| crystal | system | functional | remark | result |
|---|---|---|---|---|
| the reactant complex of the gas-phase reaction Ru(C6H6) + Si(NH2)4 → RuH(NHSi(NH2)3)(C6H6) | triplet; second reactant: a molecular model of an amino group; surface modeled: silicon nitride | ωB97M-V//ωB97X-D3(BJ) (ωB97X-V for some structures) | not checked against measurements | enthalpy at 298 K relative to the separated reactants -107.3 kJ/mol |
| zincblende Si0.5Ge0.5 | interstitial H atom paired with an interstitial O atom, atomically ordered alloy, defect with charge q = +1 | DFT-r2SCAN | such values missed their lab check; one k-point can split like atoms by about 0.3 eV; the frozen core may make Si's shifts 10 to 20% too large | initial-state Si 2p binding-energy shift from the perfect crystal (one atom 3.9 Å from the defect's centre) 0.32 eV |
| gas-phase dissociation Ru(EtCp)Et(CO) → Ru(EtCp)Et + CO | - | PBE0-D3(BJ)//ωB97X-D3(BJ) | not checked against measurements | bond dissociation energy at 0 K 2.37 eV |
| amorphous indium gallium oxide with an atomic In:Ga ratio of 1:1 | In atom (bonded to 4 O; to 5 O without the defect; 2.15 Å from the defect) at an O vacancy holding one H (charge +1; as H on metal; the missing O was bonded to 2 In and 2 Ga; nearest metals In at 2.2 Å, Ga at 2.4 Å, Ga at 2.4 Å, In at 2.8 Å and Ga at 3.4 Å) | HSE06 on r2SCAN geometries | such values missed their lab check, which had only other elements; a learned potential made the glass | quadrupole coupling C_Q of ¹¹⁵In -145 MHz |
| H_i in a-In-Ga-Zn-O (In:Ga:Zn = 2:3:1) | H attached to both In (1.80 Å) and Zn (1.85 Å), 2.54 Å from the closest O, charge state q = -1 | DFT-r2SCAN | a learned potential made the glass; this method's wavenumbers just missed their lab check | highest harmonic wavenumber of H 1475 cm-1; Bader charge of H -0.45 e |
| cluster of 6 Ag atoms on the clean β-Si3N4(0001) surface | most favorable adsorption geometry found, cluster unreacted with the surface | r2SCAN+rVV10 | this method missed its lab check; the surface is metastable, as it has a lower form; the flat form isn't level | binding energy per atom against isolated adatoms (positive if bound) 0.24 eV; energy to detach one atom as an isolated adatom 0.37 eV; energy per atom relative to the bulk metal 0.43 eV; binding energy per atom against free atoms (positive if bound) 2.74 eV; energy to split into adsorbed clusters of 4 and 2 atoms 0.58 eV; energy to split into adsorbed clusters of 3 and 3 atoms 0.59 eV |
| the gas-phase dissociative electron attachment e⁻ + CoCp(CO) → CoCp⁻ + CO | - | PBE0-D3(BJ)//ωB97X-D3(BJ) | not checked against measurements; a structure keeps a stray imaginary mode | thermochemical threshold energy at 0 K 1.29 eV |
| S + Mo system (two neutral atoms in free space) | lowest electronic state found, positive when Mo carries the partial positive charge | scalar-relativistic r2SCAN | - | dipole moment (0.2 Å apart) 0.83 D; dipole moment (0.25 Å apart) -0.50 D; dipole moment (0.3 Å apart) -1.53 D; dipole moment (0.35 Å apart) -0.96 D; dipole moment (0.4 Å apart) -2.93 D; dipole moment (0.45 Å apart) -2.91 D |